{"compound": "triclinic C₆H₈CaN₂O₈S₂", "space_group": "No. 2", "method": "r2SCAN+rVV10", "mean Bader basin volume (Ca) [Å³]": 12.0, "mean Bader basin volume (C) [Å³]": 6.9, "mean Bader basin volume (O) [Å³]": 17.5, "mean Bader basin volume (N) [Å³]": 14.6, "mean Bader basin volume (H) [Å³]": 1.9, "mean Bader basin volume (S) [Å³]": 23.1}
{"compound": "monoclinic ZrFe₃Zn₉", "space_group": "No. 12", "method": "r²SCAN", "mean Bader basin volume (Zr) [Å³]": 15.9, "mean Bader basin volume (Fe) [Å³]": 13.1, "mean Bader basin volume (Zn) [Å³]": 14.4}